First-principles data

r2SCAN+rVV10 run on Rb4ZnBi2 (No. 166) finished: EFG Vzz (Zn) = -13.5 ×10²¹ V/m², asymmetry parameter of the electric field gradient at Zn = 0.00, magnitude of CQ(Zn) = 39.7 MHz, highest Zn NQR frequency = 11.9 MHz, EFG Vzz (Bi) = 28.1 ×10²¹ V/m², asymmetry parameter of the electric field gradient at Bi = 0.00
DFT-r2SCAN run on Ag8BSe6 (No. 31) finished: EFG Vzz (B) = 0.21 ×10²¹ V/m², asymmetry parameter of the electric field gradient at B = 0.86, magnitude of CQ(B) = 0.209 MHz, highest B NQR frequency = 0.117 MHz
r2SCAN+U+rVV10 run on TlMo2O2Cl7 (No. 59) finished: EFG Vzz (O) = -4.54 ×10²¹ V/m², asymmetry parameter of the electric field gradient at O = 0.06, magnitude of CQ(O) = 2.81 MHz, highest O NQR frequency = 0.842 MHz
r2SCAN+rVV10 run on SrSnTe2 (No. 14) finished: EFG Vzz (Sr) = 0.58 ×10²¹ V/m², asymmetry parameter of the electric field gradient at Sr = 0.41, magnitude of CQ(Sr) = 4.28 MHz, highest Sr NQR frequency = 0.703 MHz, EFG Vzz (Sn) = -2.41 ×10²¹ V/m², asymmetry parameter of the electric field gradient at Sn = 0.63
DFT-r2SCAN run on Y2Pd2Pt4B (No. 139) finished: EFG Vzz (B) = 0.87 ×10²¹ V/m², asymmetry parameter of the electric field gradient at B = 0.00, magnitude of CQ(B) = 0.853 MHz, highest B NQR frequency = 0.427 MHz
DFT-r2SCAN run on PbBeF4 (I41/amd) finished: EFG Vzz (Pb) = -7.84 ×10²¹ V/m², asymmetry parameter of the electric field gradient at Pb = 0.00, EFG Vzz (Be) = -0.044 ×10²¹ V/m², asymmetry parameter of the electric field gradient at Be = 0.00, magnitude of CQ(Be) = 0.057 MHz, highest Be NQR frequency = 0.028 MHz
DFT-r2SCAN run on CoRh2Al8 (No. 71) finished: EFG Vzz (Co) = -1.98 ×10²¹ V/m², asymmetry parameter of the electric field gradient at Co = 0.08, magnitude of CQ(Co) = 20.2 MHz, highest Co NQR frequency = 4.32 MHz, EFG Vzz (Rh) = -3.97 ×10²¹ V/m², asymmetry parameter of the electric field gradient at Rh = 0.57
r2SCAN+rVV10 run on C5H6N3Br (No. 2) finished: EFG Vzz (Br) = 75.1 ×10²¹ V/m², asymmetry parameter of the electric field gradient at Br = 0.01, magnitude of CQ(Br) = 560 MHz, highest Br NQR frequency = 280 MHz
DFT-r2SCAN run on Hf5Te4 (I4/m) finished: EFG Vzz (Te) = 7.86 ×10²¹ V/m², asymmetry parameter of the electric field gradient at Te = 0.27
r2SCAN+rVV10 run on InAlS3 (No. 36) finished: EFG Vzz (In) = 3.90 ×10²¹ V/m², asymmetry parameter of the electric field gradient at In = 0.55, magnitude of CQ(In) = 72.7 MHz, highest In NQR frequency = 11.8 MHz, EFG Vzz (Al) = 1.57 ×10²¹ V/m², asymmetry parameter of the electric field gradient at Al = 0.31
r2SCAN+rVV10 run on CsCoAmS3 (Cmcm) finished: EFG Vzz (Cs) = 6.54 ×10²¹ V/m², asymmetry parameter of the electric field gradient at Cs = 0.92, magnitude of CQ(Cs) = 0.542 MHz, highest Cs NQR frequency = 0.105 MHz, EFG Vzz (Co) = 3.16 ×10²¹ V/m², asymmetry parameter of the electric field gradient at Co = 0.88
DFT-r2SCAN run on YScNiCu (No. 38) finished: EFG Vzz (Ni) = -4.65 ×10²¹ V/m², asymmetry parameter of the electric field gradient at Ni = 0.73, magnitude of CQ(Ni) = 18.2 MHz, highest Ni NQR frequency = 9.87 MHz, EFG Vzz (Cu) = -4.71 ×10²¹ V/m², asymmetry parameter of the electric field gradient at Cu = 0.98